{"formula": "solid Al2(C17H32N3)2(OMe)2(Me)2 (C17H32N3 has SMILES CCN(CC)C(=NC1CCCCC1)[N-]C1CCCCC1)", "case": "molecular crystal, space group C2/c, 2 formula units per primitive cell", "xc": "rev-vdW-DF2", "mean Al-N bond length [Å]": 2.005, "mean Al-O bond length [Å]": 1.890, "mean Al-C bond length [Å]": 1.987, "shortest intermolecular H-H contact [Å]": 2.08, "shortest intermolecular C-H contact [Å]": 2.76, "shortest intermolecular C-C contact [Å]": 3.40}